The band of the bend of OH bonded to Si (one mode per cell) at the reacting site before the step Mg-O-H* + Hf(NMe2)4 → Mg-O-Hf(NMe2)3* + HNMe2 (earlier: MgCp2 binds at O-H and loses Cp as CpH, then H2O replaces the grafted group's Cp with OH, releasing CpH) on α-cristobalite SiO2(101) with 4.9 single silanols per nm² (1.6 nm² cell) was studied in rev-vdW-DF2 (remark: such values missed their lab check in r2SCAN+rVV10; other bonds also changed, which the equation doesn't show), where its harmonic wavenumber equals 1041 cm-1.